DFT results

Calculations on the reaction Ti-O + NH3 → Ti-NH2 + H-O of one molecule with one Ti-O bond in amorphous SrTiO3 (at one 1.77 Å bond picked for a low transition state, with the attacked Ti bonded to 5 O, and the leaving O to 1 Ti and 3 Sr at angles of 91°, 100° and 147° to the bond, with the molecule beside it, before it reacts) with r²SCAN+rVV10 (remark: a learned potential made the glass; other bonds change too) yield a Bader charge of the attacked Ti of 2.20 e, a Bader charge of the leaving O of -1.32 e, a Bader charge of the molecule's N of -1.35 e and a Bader charge of the transferred H of 0.42 e.
Calculations on an O atom (bonded to 3 In and 1 Zn; 3.11 Å from the defect) at interstitial H (charge -1; as H on metal; nearest metals Zn at 1.6 Å, Zn at 2.4 Å, In at 2.7 Å, In at 3.3 Å and In at 3.4 Å) in amorphous InZnO_x (In/Zn = 2/1) with r2SCAN (remark: such values missed their lab check; a learned potential made the glass; usually not the lowest form at this charge) yield a quadrupole coupling C_Q of ¹⁷O of 2.78 MHz and a field-gradient asymmetry η of 0.21.
Calculations on the splitting of surface-bound CH3NC into surface-bound CH2NC and one hydrogen adatom on the silicon/titanium-terminated (131) face of C54 TiSi2 (a-axis shortest, c-axis longest) with harmonic transition-state theory on rev-vdW-DF2 (remark: this method missed its lab check on barriers) yield a log10 of the forward rate constant in s⁻¹ (200 °C) of 4.7, a log10 of the forward rate constant in s⁻¹ (300 °C) of 6.0, a log10 of the forward rate constant in s⁻¹ (400 °C) of 6.9 and a log10 of the backward rate constant in s⁻¹ (300 °C, per site at unit coverages) of 9.7.
With HSE06 on r²SCAN+rVV10 geometries, we obtain for layered hexagonal (held flat) AlN with Ca on 16.7% of the cation sites and Si on 16.7% of the cation sites (clamped to the wurtzite phase's (0001) plane at +1% biaxial strain, one quasi-random Al32Ca8Si8N48 cell) (remark: not checked against measurements) an energy relative to the wurtzite film of 425.7 meV per formula unit.
With RPBE at r²SCAN's lattice, we obtain for Al on In's site next to N on O's site in bixbyite In2O3 (space group Ia-3) (charge 0, C1 symmetry, local vibrational mode: the 3rd highest of 3, in a phonon gap) (remark: its lab check passed, but had no case like this) a harmonic wavenumber of 272 cm-1.
Calculations on an arsenic–tin defect pair (As_Si–Sn_Si) in low quartz (silica) (most stable geometry for each charge state) with HSE06 (remark: not checked against measurements) yield a lowest principal value of the elastic dipole (positive if it expands the crystal) (charge +1, Fermi level at the valence band top) of -3.4 eV, a middle principal value of the elastic dipole (positive if it expands the crystal) (charge +1, Fermi level at the valence band top) of 1.3 eV and a highest principal value of the elastic dipole (positive if it expands the crystal) (charge +1, Fermi level at the valence band top) of 4.4 eV.
Calculations on a nitrogen–vacancy defect pair (N_O–V_O) in zircon (ZrSiO4) (charge +2, spin 1/2, about Cs symmetry, nucleus: Zr with 6 O at 2.05 to 2.33 Å and 1 N at 2.23 Å, 2.23 Å from the atom with the most spin) with HSE06 (remark: the isotropic part is numerically unsure by about 3 MHz; the isotropic part lacks core polarization) yield an isotropic ⁹¹Zr hyperfine coupling a of 14.9 MHz.
With transition-state theory with Eckart tunneling on PBE0-D3(BJ)//ωB97X-D3(BJ), we obtain for the O-transfer channel of the gas-phase Ir(CH2CHCH2)(CO)3 + N2O reaction leading to IrO(CH2CHCH2)(CO)3 + N2 (remark: the same calculation in ωB97M-V missed its lab check on rates; the pair may be trapped as a complex; a far lower saddle may exist) a log10 of the rate constant in cm³ molecule⁻¹ s⁻¹ (100 °C, high-pressure limit) of -40.6, a log10 of the rate constant in cm³ molecule⁻¹ s⁻¹ (200 °C, high-pressure limit) of -34.7, a log10 of the rate constant in cm³ molecule⁻¹ s⁻¹ (300 °C, high-pressure limit) of -30.9 and a log10 of the rate constant in cm³ molecule⁻¹ s⁻¹ (400 °C, high-pressure limit) of -28.1.
Calculations on an ordered monolayer of the carboxylic acid C7H6O2 (R-COOH → RCOO* + ½ H2, R = phenyl) on bare (0001) surface of θ-TaN ending in an Ta layer (3.36 molecules per square nanometre, with 1 in the computational cell) with optB88-vdW on rev-vdW-DF2 geometries (remark: not checked against measurements; noisy by about 0.05 eV) yield a work function of the uncoated surface of 5.26 eV.
Calculations on a 6-atom Rh cluster on bare hexagonal La2O3(0001) (lowest form found, unreacted with the surface) with rev-vdW-DF2 (remark: the same calculation in r2SCAN+rVV10 missed its lab check) yield a binding energy per atom against isolated adatoms (positive if bound) of 1.55 eV, an energy to detach one atom as an isolated adatom of 2.22 eV, an energy per atom relative to the bulk metal of 1.89 eV, a binding energy per atom against free atoms (positive if bound) of 4.23 eV, an energy to split into adsorbed clusters of 4 and 2 atoms of 3.38 eV and an energy to split into adsorbed clusters of 3 and 3 atoms of 4.21 eV.
With HSE06 ΔSCF on r²SCAN geometries, we obtain for a Ga atom (with a share of the trapped electrons; neighbours O at 1.85, 1.87 and 1.90 Å; nearest metal In at 2.79 Å; 1.66 Å from the defect) at an O vacancy with one H 3.7 Å away (charge -1; as H on metal; the missing O was bonded to 4 In; the metals nearest to the vacant site are Ga at 1.7 Å, In at 1.7 Å, In at 1.8 Å, In at 3.2 Å and Zn at 3.6 Å) in In-Ga-Zn oxide (amorphous, 4:1:1 metal atomic ratio) (remark: not checked against measurements; a learned potential made the glass; it may ionize in a larger cell; metals trap two of the electrons, and in HSE06 such forms are almost never as stable as charge +1; without the cell's charged background, about 0.2 eV higher per unit of positive charge) a core-level Ga 2p binding-energy shift (relative to its element's mean in the defect-free film) of -0.68 eV.
Calculations on the etch step (*GeF)(*Si)2SiF + F(g) → (*Si)2SiF2 + *GeF• (F• breaking the Si-Ge dimer bond, from the Si side) on Si0.5Ge0.5(100)-(2×1), with one F on each dimer atom (at a site where one Si atom starts bonded to F at 1.59, Si at 2.35, Si at 2.36, Ge at 2.47 Å, 1.22 nm² cell) with HSE06-D3(BJ)//r²SCAN+rVV10 (remark: not checked against measurements; one random arrangement of the alloy) yield a reaction energy (from the separated reactants to the product) of -4.25 eV.
Calculations on Co(acac)3 adsorbed on Si-terminated CoSi2(111) precovered with 4.0 Si per nm² (1.49 nm² cell, acac: acetylacetonate) with rev-vdW-DF2 yield a shortest bond from adsorbate O to surface Si of 1.79 Å, a longest C-C bond length within the adsorbate of 1.51 Å, a longest Co-O bond length within the adsorbate of 2.18 Å and a longest C-O bond length within the adsorbate of 1.36 Å.
With rev-vdW-DF2, we obtain for the band of the bend of OH bonded to Al (one mode per cell) at the reacting site after the step O-AlMe(OiPr)* + H2O → O-Al(OH)(OiPr)* + CH4 (earlier: AlMe2(OiPr) monomer binds at O-H and loses Me as CH4) on amorphous InGaZnO4 surface carrying 6.9 × 10¹⁴ OH/cm² (A_cell = 1.2 nm²) (remark: such values missed their lab check in r2SCAN+rVV10; one small patch, and a learned potential made the glass; the product may have lower forms) a harmonic wavenumber of 633 cm-1.
With LAK on r²SCAN geometries, we obtain for an O atom (bonded to 1 In, 2 Ga and 1 Zn; to 2 Ga and 1 Zn without the defect; 3.82 Å from the defect) at an O vacancy (charge +2; the missing O was bonded to 1 In, 2 Ga and 1 Zn; nearest metals Zn at 2.4 Å, Ga at 2.5 Å, In at 2.8 Å, Ga at 2.9 Å and Ga at 3.5 Å) in In-Ga-Zn oxide (amorphous, 3:2:1 metal atomic ratio) (remark: such values missed their lab check; a learned potential made the glass) a quadrupole coupling C_Q of ¹⁷O of 2.83 MHz.
With HSE06 + one-dimensional multiphonon theory, we obtain for a chromium atom occupying a silicon lattice site (Cr_Si) in sinoite (disilicon dinitride oxide) (total magnetic moment 3 μB for q = -1 and 4 μB for q = -2) (remark: depends on where the coupling is taken; such values missed their lab check badly, and real capture can be far faster) a direct multiphonon capture cross-section at 300 K (electron capture at charge -1) of 3.5e-19 cm², a direct multiphonon capture cross-section at 150 K (electron capture at charge -1) of 2.7e-20 cm², a direct multiphonon capture cross-section at 450 K (electron capture at charge -1) of 1.3e-18 cm², a direct multiphonon capture coefficient at 300 K (electron capture at charge -1) of 6.1e-12 cm³/s and an activation energy of the capture cross-section near 300 K (electron capture at charge -1) of 0.09 eV.